{"formula": "CaAlTcO6", "sg": "F-43m, cubic", "xc": "r²SCAN", "formation energy [eV/atom]": -2.29}
{"formula": "CaY2Te2Se", "sg": "Immm, orthorhombic", "xc": "r2SCAN+rVV10", "formation energy [eV/atom]": -1.80}
{"formula": "zinc tin antimonide", "sg": "I-42d, tetragonal", "xc": "r2SCAN+rVV10", "formation energy [eV/atom]": -0.08}
{"formula": "ThGeO4", "sg": "I41/a", "xc": "r2SCAN+rVV10", "formation energy [eV/atom]": -3.08}